DFT results

CuNiO<sub>4</sub>, ultrathin sheet, +1% in-plane biaxial strain by GGA-PBEsol => work function Φ 7.6 eV
ordered FeS<sub>0.5</sub>Se<sub>0.5</sub>, ultrathin sheet by GGA-PBEsol (remark: doubtful: the k-mesh, or the interpolation on it, may be too coarse) => work function Φ 4.5 eV
ZrTaSe<sub>4</sub>, ultrathin sheet, +3.2% in-plane biaxial strain by GGA-PBE => work function Φ 5.0 eV
SnTi2TeS2Se3, sheet by GGA-PBEsol (remark: doubtful) => work function Φ 5.4 eV
WMoReS<sub>6</sub>, ultrathin sheet, -2.4% in-plane uniaxial strain perpendicular to the shortest lattice vector by GGA-PBEsol => work function Φ 4.1 eV
MoSeTe, ultrathin sheet, -1.5% in-plane biaxial strain by LDA (remark: doubtful) => work function Φ 4.9 eV
FeBr2, sheet by r²SCAN => work function Φ 5.3 eV
TaSnS<sub>4</sub>, ultrathin sheet, +2% in-plane biaxial strain by GGA-PBE => work function Φ 5.7 eV
NbZrS<sub>2</sub>Te<sub>2</sub>, ultrathin sheet, -2.4% in-plane biaxial strain by r2SCAN+rVV10 => work function Φ 4.8 eV
Hf1 Se2 Sn1 Te2, 2D sheet by GGA-PBEsol (remark: doubtful) => work function Φ 5.3 eV
ReMoSe4, sheet by LDA => work function Φ 4.5 eV
TiSe2, sheet by r²SCAN (remark: doubtful) => work function Φ 5.4 eV